First-principles data

amorphous SiO2 with 4.1 OH per nm², reaction O-[C3H9Si]* + TaCl5 → O-TaCl4* + [C3H9Si]Cl at a full inhibitor layer of (dimethylamino)trimethylsilane (bound by SiMe3(NMe2) + H* → SiC3H9* + C2H7N; 2.8 per nm²), 1.45 nm² cell | r2SCAN+rVV10 (remark: not checked against measurements; an unconfirmed saddle; one patch of a glass that a learned potential made; the slab has a lower form) | transition-state energy (relative to the separated reactants) 1.06 eV | activation barrier (from the adsorbed state) 1.59 eV